{"formula": "zero-bias MIM junction of FE Hf0.5Zr0.5O2(001) (Pca2_1) with W(110) on both sides", "case": "8 cation planes thick, ordered alloy, at +1% biaxial strain, bcc W strained to fit the film, abrupt single-domain model, polarization counted from cubic fluorite, planes counted from the interface that the polarization points away from", "xc": "r2SCAN+rVV10", "remark": "not checked against measurements", "mean cation Bader charge in cation plane 1 [e]": 2.44, "mean cation Bader charge in cation plane 2 [e]": 2.67, "mean cation Bader charge in cation plane 3 [e]": 2.67, "mean cation Bader charge in cation plane 4 [e]": 2.67, "mean cation Bader charge in cation plane 5 [e]": 2.67, "mean cation Bader charge in cation plane 6 [e]": 2.67}
{"formula": "zero-bias MIM junction of FE Hf0.5Zr0.5O2(001) (Pca2_1) with Mo(110) on both sides", "case": "8 cation planes thick, ordered alloy, bcc Mo strained to fit the film, abrupt single-domain model, polarization counted from cubic fluorite, with 1 O added for each outermost cation at its top interface, polarized toward the top interface, planes counted from the interface that the polarization points away from", "xc": "r2SCAN+rVV10", "remark": "not checked against measurements", "mean cation Bader charge in cation plane 1 [e]": 2.45, "mean cation Bader charge in cation plane 2 [e]": 2.67, "mean cation Bader charge in cation plane 3 [e]": 2.67, "mean cation Bader charge in cation plane 4 [e]": 2.67, "mean cation Bader charge in cation plane 5 [e]": 2.67, "mean cation Bader charge in cation plane 6 [e]": 2.67}
{"formula": "a shorted capacitor of polar (Pca21) Hf0.5Zr0.5O2 (111) between Ru(0001) electrodes", "case": "6 cation planes thick, ordered alloy, at +1% biaxial strain, hcp Ru strained to fit the film, abrupt single-domain model, polarization counted from cubic fluorite, planes counted from the interface that the polarization points away from", "xc": "r2SCAN+rVV10", "remark": "not checked against measurements", "mean cation Bader charge in cation plane 1 [e]": 2.57, "mean cation Bader charge in cation plane 2 [e]": 2.67, "mean cation Bader charge in cation plane 3 [e]": 2.68, "mean cation Bader charge in cation plane 4 [e]": 2.68, "mean cation Bader charge in cation plane 5 [e]": 2.67, "mean cation Bader charge in cation plane 6 [e]": 2.52}